Calculated properties

With r²SCAN, we obtain for tetragonal CaMgZn2Al [I-4m2] a reflectivity (450 nm) of 56 %, a reflectivity (550 nm) of 67 %, a reflectivity (633 nm) of 62 % and a reflectivity (650 nm) of 61 %.
With r²SCAN, we obtain for NaHoPd6O8 [Pm-3] a reflectivity (450 nm) of 34 %, a reflectivity (550 nm) of 30 %, a reflectivity (633 nm) of 46 % and a reflectivity (650 nm) of 46 %.
With r²SCAN, we obtain for tetragonal Sc5Mg2Rh2Ag [P4/mbm] a reflectivity (450 nm) of 47 %, a reflectivity (550 nm) of 51 %, a reflectivity (633 nm) of 55 % and a reflectivity (650 nm) of 56 %.
Calculations on MgNiRuGe [F-43m] with r²SCAN yield a reflectivity (450 nm) of 46 %, a reflectivity (550 nm) of 47 %, a reflectivity (633 nm) of 53 % and a reflectivity (650 nm) of 51 %.
Calculations on monoclinic CuAu8Zn2 [C2/m] with r²SCAN yield a reflectivity (450 nm) of 49 %, a reflectivity (550 nm) of 68 %, a reflectivity (633 nm) of 85 % and a reflectivity (650 nm) of 87 %.
Calculations on orthorhombic Sc4BiSe2 [Cmcm] with r²SCAN yield a reflectivity (450 nm) of 30 %, a reflectivity (550 nm) of 40 %, a reflectivity (633 nm) of 47 % and a reflectivity (650 nm) of 47 %.
With r²SCAN, we obtain for Ni2AuIn [P4/mmm] a reflectivity (450 nm) of 48 %, a reflectivity (550 nm) of 54 %, a reflectivity (633 nm) of 57 % and a reflectivity (650 nm) of 58 %.
Calculations on monoclinic SrMgAu11 [C2/m] with r²SCAN yield a reflectivity (450 nm) of 49 %, a reflectivity (550 nm) of 70 %, a reflectivity (633 nm) of 74 % and a reflectivity (650 nm) of 75 %.
With r²SCAN, we obtain for orthorhombic CaPtInSn [Amm2] a reflectivity (450 nm) of 53 %, a reflectivity (550 nm) of 52 %, a reflectivity (633 nm) of 52 % and a reflectivity (650 nm) of 52 %.
Calculations on ScTaRu2 [Fm-3m] with r²SCAN yield a reflectivity (450 nm) of 52 %, a reflectivity (550 nm) of 50 %, a reflectivity (633 nm) of 52 % and a reflectivity (650 nm) of 53 %.
With r²SCAN, we obtain for Ca4MgIr [C2/c] a reflectivity (450 nm) of 46 %, a reflectivity (550 nm) of 57 %, a reflectivity (633 nm) of 65 % and a reflectivity (650 nm) of 66 %.
Calculations on Rb2CdPuO6 [Fm-3m] with r²SCAN yield a reflectivity (450 nm) of 30 %, a reflectivity (550 nm) of 20 %, a reflectivity (633 nm) of 16 % and a reflectivity (650 nm) of 15 %.
With r²SCAN, we obtain for tetragonal SrCoGe3 [I4mm] a reflectivity (450 nm) of 51 %, a reflectivity (550 nm) of 50 %, a reflectivity (633 nm) of 52 % and a reflectivity (650 nm) of 54 %.
With r2SCAN+rVV10, we obtain for TlHfH2Cl8 [C2/m] a reflectivity (450 nm) of 11 %, a reflectivity (550 nm) of 10 %, a reflectivity (633 nm) of 9 % and a reflectivity (650 nm) of 9 %.
Calculations on monoclinic Sc3PdGa3 [C2/m] with r²SCAN yield a reflectivity (450 nm) of 42 %, a reflectivity (550 nm) of 49 %, a reflectivity (633 nm) of 52 % and a reflectivity (650 nm) of 53 %.
Calculations on rhombohedral LaYAs2 [R-3m] with r2SCAN+rVV10 yield a reflectivity (450 nm) of 35 %, a reflectivity (550 nm) of 33 %, a reflectivity (633 nm) of 35 % and a reflectivity (650 nm) of 36 %.
With r²SCAN, we obtain for monoclinic Pd2Te2Se [P21/m] a reflectivity (450 nm) of 60 %, a reflectivity (550 nm) of 65 %, a reflectivity (633 nm) of 65 % and a reflectivity (650 nm) of 66 %.
With r²SCAN, we obtain for LaTaNbIr2 [I-4m2] a reflectivity (450 nm) of 48 %, a reflectivity (550 nm) of 51 %, a reflectivity (633 nm) of 51 % and a reflectivity (650 nm) of 51 %.
Calculations on cubic NbFe4Au [F-43m] with r²SCAN yield a reflectivity (450 nm) of 51 %, a reflectivity (550 nm) of 60 %, a reflectivity (633 nm) of 57 % and a reflectivity (650 nm) of 57 %.
Calculations on Ca8Pt2Bi [C2/m] with r²SCAN yield a reflectivity (450 nm) of 41 %, a reflectivity (550 nm) of 47 %, a reflectivity (633 nm) of 55 % and a reflectivity (650 nm) of 56 %.
With r²SCAN, we obtain for BaNiAuSn2 [P4/nmm] a reflectivity (450 nm) of 37 %, a reflectivity (550 nm) of 52 %, a reflectivity (633 nm) of 61 % and a reflectivity (650 nm) of 61 %.
Calculations on Ti2NbV2B6 [Cmmm] with r²SCAN yield a reflectivity (450 nm) of 47 %, a reflectivity (550 nm) of 52 %, a reflectivity (633 nm) of 53 % and a reflectivity (650 nm) of 53 %.
Calculations on tetragonal Ti2AgZn [P4mm] with r²SCAN yield a reflectivity (450 nm) of 58 %, a reflectivity (550 nm) of 61 %, a reflectivity (633 nm) of 62 % and a reflectivity (650 nm) of 62 %.
Calculations on cubic Sc3Ni6Zn2 [Im-3m] with r²SCAN yield a reflectivity (450 nm) of 64 %, a reflectivity (550 nm) of 60 %, a reflectivity (633 nm) of 69 % and a reflectivity (650 nm) of 67 %.
Calculations on tetragonal TiNbC2 [P4/mmm] with r²SCAN yield a reflectivity (450 nm) of 43 %, a reflectivity (550 nm) of 36 %, a reflectivity (633 nm) of 35 % and a reflectivity (650 nm) of 34 %.
With r2SCAN+rVV10, we obtain for tetragonal YSnTe [P4/nmm] a reflectivity (450 nm) of 36 %, a reflectivity (550 nm) of 31 %, a reflectivity (633 nm) of 49 % and a reflectivity (650 nm) of 50 %.
With r²SCAN, we obtain for YMo6Se8 [R-3] a reflectivity (450 nm) of 43 %, a reflectivity (550 nm) of 44 %, a reflectivity (633 nm) of 44 % and a reflectivity (650 nm) of 44 %.
Calculations on orthorhombic ordered Mg1.5Zn1.5Pd [Cmcm] with r²SCAN yield a reflectivity (450 nm) of 60 %, a reflectivity (550 nm) of 68 %, a reflectivity (633 nm) of 80 % and a reflectivity (650 nm) of 81 %.
With r²SCAN, we obtain for tetragonal SrAuZnSn2 [I-4m2] a reflectivity (450 nm) of 59 %, a reflectivity (550 nm) of 58 %, a reflectivity (633 nm) of 51 % and a reflectivity (650 nm) of 50 %.
With r²SCAN, we obtain for monoclinic Zr3Cu2Si4 [C2/m] a reflectivity (450 nm) of 49 %, a reflectivity (550 nm) of 50 %, a reflectivity (633 nm) of 52 % and a reflectivity (650 nm) of 52 %.
With r²SCAN, we obtain for tetragonal SrRu2As2 [I4/mmm] a reflectivity (450 nm) of 44 %, a reflectivity (550 nm) of 44 %, a reflectivity (633 nm) of 42 % and a reflectivity (650 nm) of 43 %.
With r²SCAN, we obtain for tetragonal Sr3Pd2 [P4/mbm] a reflectivity (450 nm) of 44 %, a reflectivity (550 nm) of 49 %, a reflectivity (633 nm) of 50 % and a reflectivity (650 nm) of 51 %.